DFT results

La8Al3Ge9 (space group #12) was studied in DFT (r2SCAN), where its La 5d projected DOS at the Fermi level (states/eV per La atom) equals 0.56, its La 4f projected DOS at the Fermi level (states/eV per La atom) equals 0.054, its Al 3p projected DOS at the Fermi level (states/eV per Al atom) equals 0.13, its Ge 4s projected DOS at the Fermi level (states/eV per Ge atom) equals 0.026 and its Ge 4p projected DOS at the Fermi level (states/eV per Ge atom) equals 0.21. Within DFT (r2SCAN), TaVPd4 (space group #47) is found to have a Ta 5d projected DOS at the Fermi level (states/eV per Ta atom) of 0.84, a V 3d projected DOS at the Fermi level (states/eV per V atom) of 1.17 and a Pd 4d projected DOS at the Fermi level (states/eV per Pd atom) of 0.26. Ti2PdCu3Al2 (space group #115) was studied in DFT (r2SCAN), where its Ti 3d projected DOS at the Fermi level (states/eV per Ti atom) equals 0.71, its Pd 4d projected DOS at the Fermi level (states/eV per Pd atom) equals 0.14, its Cu 3d projected DOS at the Fermi level (states/eV per Cu atom) equals 0.069 and its Al 3p projected DOS at the Fermi level (states/eV per Al atom) equals 0.17. HfMnNi6 (space group #194) was studied in DFT (r2SCAN), where its Hf 5d projected DOS at the Fermi level (states/eV per Hf atom) equals 0.26, its Mn 3d projected DOS at the Fermi level (states/eV per Mn atom) equals 0.39 and its Ni 3d projected DOS at the Fermi level (states/eV per Ni atom) equals 0.67. Within DFT (r2SCAN), SrPd2In2 (space group P4/nmm) is found to have a Sr 4d projected DOS at the Fermi level (states/eV per Sr atom) of 0.45, a Pd 4d projected DOS at the Fermi level (states/eV per Pd atom) of 0.21, an In 5s projected DOS at the Fermi level (states/eV per In atom) of 0.076 and an In 5p projected DOS at the Fermi level (states/eV per In atom) of 0.58. Within DFT (r2SCAN), Sc6Pt5Zn (space group #71) is found to have a Sc 3d projected DOS at the Fermi level (states/eV per Sc atom) of 0.58, a Pt 5d projected DOS at the Fermi level (states/eV per Pt atom) of 0.23 and a Zn 3d projected DOS at the Fermi level (states/eV per Zn atom) of 0.014. Within DFT (r2SCAN), Au8AlSn2 (space group #12) is found to have an Au 5d projected DOS at the Fermi level (states/eV per Au atom) of 0.10, an Al 3p projected DOS at the Fermi level (states/eV per Al atom) of 0.39, a Sn 5s projected DOS at the Fermi level (states/eV per Sn atom) of 0.11 and a Sn 5p projected DOS at the Fermi level (states/eV per Sn atom) of 0.53. YRuIrGe2 (space group #119) was studied in DFT (r2SCAN), where its Y 4d projected DOS at the Fermi level (states/eV per Y atom) equals 0.48, its Ru 4d projected DOS at the Fermi level (states/eV per Ru atom) equals 0.44, its Ir 5d projected DOS at the Fermi level (states/eV per Ir atom) equals 0.24, its Ge 4s projected DOS at the Fermi level (states/eV per Ge atom) equals 0.026 and its Ge 4p projected DOS at the Fermi level (states/eV per Ge atom) equals 0.13. MgCoB4 (space group #55) was studied in DFT (r2SCAN), where its Co 3d projected DOS at the Fermi level (states/eV per Co atom) equals 0.37 and its B 2p projected DOS at the Fermi level (states/eV per B atom) equals 0.077. Within DFT (r2SCAN), NbRh4Ga3 (space group Pmma) is found to have a Nb 4d projected DOS at the Fermi level (states/eV per Nb atom) of 0.83, a Rh 4d projected DOS at the Fermi level (states/eV per Rh atom) of 0.62, a Ga 4s projected DOS at the Fermi level (states/eV per Ga atom) of 0.017 and a Ga 4p projected DOS at the Fermi level (states/eV per Ga atom) of 0.22. W3Cr3B4 (space group #38) was studied in DFT (r2SCAN), where its W 5d projected DOS at the Fermi level (states/eV per W atom) equals 0.39, its Cr 3d projected DOS at the Fermi level (states/eV per Cr atom) equals 0.87 and its B 2p projected DOS at the Fermi level (states/eV per B atom) equals 0.072. Within DFT (r2SCAN), Cu2SnS3 (space group #36) is found to have a Cu 3d projected DOS at the Fermi level (states/eV per Cu atom) of 0.005, a Sn 5s projected DOS at the Fermi level (states/eV per Sn atom) of 0.00, a Sn 5p projected DOS at the Fermi level (states/eV per Sn atom) of 0.00 and a S 3p projected DOS at the Fermi level (states/eV per S atom) of 0.003. LaPdPt3B (space group P6/mmm) was studied in DFT (r2SCAN), where its La 5d projected DOS at the Fermi level (states/eV per La atom) equals 0.51, its La 4f projected DOS at the Fermi level (states/eV per La atom) equals 0.058, its Pd 4d projected DOS at the Fermi level (states/eV per Pd atom) equals 0.19, its Pt 5d projected DOS at the Fermi level (states/eV per Pt atom) equals 0.16 and its B 2p projected DOS at the Fermi level (states/eV per B atom) equals 0.21. Within DFT (r2SCAN), Fe2CoAl (space group #99) is found to have a Fe 3d projected DOS at the Fermi level (states/eV per Fe atom) of 0.88, a Co 3d projected DOS at the Fermi level (states/eV per Co atom) of 0.54 and an Al 3p projected DOS at the Fermi level (states/eV per Al atom) of 0.13. Y3Au7Al4 (space group #12) was studied in DFT (r2SCAN), where its Y 4d projected DOS at the Fermi level (states/eV per Y atom) equals 0.76, its Au 5d projected DOS at the Fermi level (states/eV per Au atom) equals 0.096 and its Al 3p projected DOS at the Fermi level (states/eV per Al atom) equals 0.49. Y3Cu2Ag (space group P4/mmm) was studied in DFT (r2SCAN), where its Y 4d projected DOS at the Fermi level (states/eV per Y atom) equals 0.73, its Cu 3d projected DOS at the Fermi level (states/eV per Cu atom) equals 0.095 and its Ag 4d projected DOS at the Fermi level (states/eV per Ag atom) equals 0.050. Pd5PbP (space group #123) was studied in DFT (r2SCAN), where its Pd 4d projected DOS at the Fermi level (states/eV per Pd atom) equals 0.26, its Pb 6s projected DOS at the Fermi level (states/eV per Pb atom) equals 0.061, its Pb 6p projected DOS at the Fermi level (states/eV per Pb atom) equals 0.49 and its P 3p projected DOS at the Fermi level (states/eV per P atom) equals 0.35. Within DFT (r2SCAN), V2Cr2C3 (space group #12) is found to have a V 3d projected DOS at the Fermi level (states/eV per V atom) of 1.07, a Cr 3d projected DOS at the Fermi level (states/eV per Cr atom) of 0.99 and a C 2p projected DOS at the Fermi level (states/eV per C atom) of 0.075. TiCr2Si6 (space group #21) was studied in DFT (r2SCAN), where its Ti 3d projected DOS at the Fermi level (states/eV per Ti atom) equals 0.47, its Cr 3d projected DOS at the Fermi level (states/eV per Cr atom) equals 0.67 and its Si 3p projected DOS at the Fermi level (states/eV per Si atom) equals 0.051. Mg2Ni3Ge (space group #166) was studied in DFT (r2SCAN), where its Ni 3d projected DOS at the Fermi level (states/eV per Ni atom) equals 0.47, its Ge 4s projected DOS at the Fermi level (states/eV per Ge atom) equals 0.015 and its Ge 4p projected DOS at the Fermi level (states/eV per Ge atom) equals 0.34. W2Mo3 (space group #139) was studied in DFT (r2SCAN), where its W 5d projected DOS at the Fermi level (states/eV per W atom) equals 0.41 and its Mo 4d projected DOS at the Fermi level (states/eV per Mo atom) equals 0.44. Within DFT (r2SCAN), Cu2CdMnS4 (space group I-42m) is found to have a Cu 3d projected DOS at the Fermi level (states/eV per Cu atom) of 0.45, a Cd 4d projected DOS at the Fermi level (states/eV per Cd atom) of 0.011, a Mn 3d projected DOS at the Fermi level (states/eV per Mn atom) of 0.34 and a S 3p projected DOS at the Fermi level (states/eV per S atom) of 0.37. Ni5Zn2GeB2 (space group #127) was studied in DFT (r2SCAN), where its Ni 3d projected DOS at the Fermi level (states/eV per Ni atom) equals 0.51, its Zn 3d projected DOS at the Fermi level (states/eV per Zn atom) equals 0.011, its Ge 4s projected DOS at the Fermi level (states/eV per Ge atom) equals 0.055, its Ge 4p projected DOS at the Fermi level (states/eV per Ge atom) equals 0.27 and its B 2p projected DOS at the Fermi level (states/eV per B atom) equals 0.35. SrAg2CrF8 (space group #10) was studied in r2SCAN+U, where its Ag 4d projected DOS at the Fermi level (states/eV per Ag atom) equals 0.30, its Sr 4d projected DOS at the Fermi level (states/eV per Sr atom) equals 0.003, its Cr 3d projected DOS at the Fermi level (states/eV per Cr atom) equals 0.14 and its F 2p projected DOS at the Fermi level (states/eV per F atom) equals 0.039.